DFT results

Compound, Space group, Case, Theory, Result, lab value
Bi4SOSe2Cl4, Cm, "ε_[001] = +4.5%, uniaxial", r2SCAN+D3(BJ), lattice constant a 22.69 Å; lattice constant b 3.924 Å; lattice constant c 7.871 Å; density 5.911 g/cm³; mean distance to the nearest neighbour 2.596 Å; shortest distance from Bi to its first shell of neighbours 2.176 Å, -
CuPt-ordered Ga0.5Al0.5As, -, -, r2SCAN, lattice constant a 4.012 Å; lattice constant c 19.65 Å; density 4.485 g/cm³; mean distance to the nearest neighbour 2.455 Å, -
MgLa2HfO6, R-3, -, r2SCAN, lattice constant a 5.732 Å; lattice constant c 13.78 Å; density 7.326 g/cm³; mean distance to the nearest neighbour 2.131 Å, -
CsNaTe, P4/nmm, -, HSE06, lattice constant a 5.326 Å; lattice constant c 8.610 Å; density 3.854 g/cm³; mean distance to the nearest neighbour 3.427 Å; mean distance from Te to its 4 nearest neighbours 3.172 Å, -
RbBr2, C2/m, -, HSE06, lattice constant a 9.080 Å; lattice constant b 6.482 Å; lattice constant c 8.743 Å; density 3.168 g/cm³; mean distance to the nearest neighbour 2.939 Å; mean distance from Rb to its 8 nearest neighbours 3.613 Å, -
zinc metatitanate, Cmc21, "ε_[010] = -1.5%, uniaxial", r2SCAN, lattice constant a 3.026 Å; lattice constant b 13.50 Å; lattice constant c 5.121 Å; density 5.120 g/cm³; mean distance to the nearest neighbour 1.887 Å; shortest distance from O to its first shell of neighbours 1.835 Å, unstrained ZnTiO3 (R-3): density = 5.16 g/cm³
Na3H2At, I4/mmm, -2% equibiaxial strain in (001), r2SCAN, lattice constant a 4.492 Å; lattice constant c 12.15 Å; density 3.807 g/cm³; mean distance to the nearest neighbour 2.480 Å; shortest distance from At to its first shell of neighbours 3.176 Å; longest distance from At to its first shell of neighbours 3.176 Å, -
Ir5Ag, P4/mmm, -, r2SCAN, lattice constant a 2.727 Å; lattice constant c 11.87 Å; density 20.11 g/cm³; mean distance to the nearest neighbour 2.680 Å; mean distance from Ag to its 12 nearest neighbours 2.842 Å, -
h-MgO, P63/mmc, -, r2SCAN, lattice constant a 3.479 Å; lattice constant c 4.175 Å; density 3.059 g/cm³; mean distance to the nearest neighbour 2.009 Å; shortest distance from Mg to another atom 2.009 Å, "MgO (periclase, Fm-3m): density = 3.56 g/cm³"
Ca3AgIn2, P4/mmm, -, r2SCAN, lattice constant a 3.750 Å; lattice constant c 11.61 Å; density 4.654 g/cm³; mean distance to the nearest neighbour 3.263 Å, -
MgGaAlSe2Te2, C2, -, r2SCAN, lattice constant a 8.390 Å; lattice constant b 11.19 Å; lattice constant c 5.948 Å; density 4.350 g/cm³; mean distance to the nearest neighbour 2.503 Å; β of the conventional cell 133.1 °, -
Pb3CdS2Se2, R3m, -, HSE06, lattice constant a 4.202 Å; lattice constant c 41.19 Å; density 7.561 g/cm³; mean distance to the nearest neighbour 2.938 Å, -
Fe3GaSi2, P6/mmm, +1.6% biaxial strain in the (0001) plane, r2SCAN, lattice constant a 4.994 Å; lattice constant c 3.842 Å; density 5.872 g/cm³; mean distance to the nearest neighbour 2.418 Å; shortest distance from Si to its first shell of neighbours 2.402 Å; longest distance from Si to its first shell of neighbours 2.402 Å, -
LiYSTe, P3m1, -, r2SCAN, lattice constant a 4.223 Å; lattice constant c 6.909 Å; density 3.977 g/cm³; mean distance to the nearest neighbour 2.573 Å; mean distance from Y to its 3 nearest neighbours 2.728 Å, -
MnCoAs4, P2/m, -, PBEsol, lattice constant a 5.263 Å; lattice constant b 2.865 Å; lattice constant c 5.951 Å; density 7.652 g/cm³; mean distance to the nearest neighbour 2.355 Å; mean distance from Co to its 6 nearest neighbours 2.359 Å, -
Ti4PAsBiSb, P2/m, -1.5% equibiaxial strain in (001), r2SCAN, lattice constant a 6.387 Å; lattice constant b 3.633 Å; lattice constant c 6.856 Å; density 6.888 g/cm³; mean distance to the nearest neighbour 2.536 Å; shortest distance from P to its first shell of neighbours 2.381 Å, -